Sn3Ag5 (space group Cmcm); r2SCAN; nearest neighbours (Ag–Ag): 2.81 Å; nearest neighbours (Ag–Sn): 2.84 Å
Hg2TeSe (space group P-4m2); r2SCAN+rVV10; nearest neighbours (Hg–Se): 2.69 Å; nearest neighbours (Hg–Te): 2.80 Å
NbTiSe4 (space group P2/m); r2SCAN+rVV10; nearest neighbours (Ti–Se): 2.56 Å; nearest neighbours (Nb–Se): 2.59 Å
C22H28MnN6O10S2 (space group P-1); r2SCAN+rVV10; nearest neighbours (H–O): 0.98 Å; nearest neighbours (H–C): 1.08 Å; nearest neighbours (C–O): 1.25 Å; nearest neighbours (N–C): 1.32 Å; nearest neighbours (C–C): 1.39 Å; nearest neighbours (C–S): 1.76 Å